Calculated properties

rev-vdW-DF2 predicts that the band of the Si-O stretch of OH bonded to Si (mixed with the bend of OH bonded to Si; motion of the slab's own bonds; the higher in wavenumber of 2 such; 2 modes per cell) at the reacting site after the step Hf-O-H* + SiMe3(NMe2) → Hf-O-SiMe3* + HNMe2 (earlier: HfCl4 binds at O-H and loses Cl as HCl, then H2O replaces the grafted group's Cl with OH, releasing HCl (three times)) on α-cristobalite SiO$_2$(101) surface with 4.9 single silanol groups per nm² (1.6 nm² cell) (remark: such values missed their lab check in r2SCAN+rVV10; another conformer than in r2SCAN+rVV10; the product may have lower forms) has a harmonic freq. (intensity-weighted avg.) of 939 1/cm.

r²SCAN+rVV10 gives the band of the Si-N stretch of NH2 bonded to Si (mixed with the motion of the slab's own bonds; 7 modes per cell) at the reacting site before the step N-H* + MoF6 → N-MoF5* + HF on β-Si$_3$N$_4$(0001) with 6.0 NH$_2$/nm² and 6.0 NH/nm² (1.5 nm² cell) (remark: such values missed their lab check in r2SCAN+rVV10; other bonds also changed, which the equation doesn't show) a harmonic freq. (intensity-weighted avg.) of 835 1/cm and a harmonic frequency ω of the deuterated analog (D for H) of 790 1/cm.

rev-vdW-DF2 predicts that the band of the symmetric Ru-C stretch of CH bonded to two C and Ru (mixed with the motion of the slab's own bonds; one mode per cell) at the reacting site after the step Si-H* + Ru(EtCp)(dmpd) → Si-Ru(EtCp)* + Hdmpd (dmpd = 2,4-dimethylpentadienyl) on Si(100)-(2×1), with one H on each dimer atom (1.2 nm² cell) (remark: the product may have lower forms; less sure, as it couples to atoms that were held) has a wave number (harmonic) of 402 1/cm.

r²SCAN+rVV10 predicts that a gain peak (mostly the symmetric stretch of H bonded to Mo and Si) in the infrared difference spectrum (after less before, reacting groups only, field normal to the surface, 20 cm-1 line width) of the step SiH3* → SiH2* + H* (earlier: SiH4 dissociates at its bond to H) on clean Mo(110) surface (1.1 nm² cell) (remark: such values missed their lab check in r2SCAN+rVV10; the product may have lower forms) has a wave number (harmonic) of 1568 1/cm.

DFT (PBEsol) predicts that the band of the O-H stretch of weakly hydrogen-bonded OH bonded to two Zn (one mode per cell) at the reacting site after the step O-H* + O-AlCl2* → (O)2AlCl* + HCl (earlier: AlCl3 monomer binds at O-H and loses Cl as HCl) on a-InGaZnO$_4$ terminated by OH at an areal density of 6.9 nm⁻² (1.2 nm² cell) (remark: such values missed their lab check in r2SCAN+rVV10; one small patch, and a learned potential made the glass; other bonds also changed, which the equation doesn't show; the product may have lower forms) has a wave number (harmonic) of 3441 1/cm.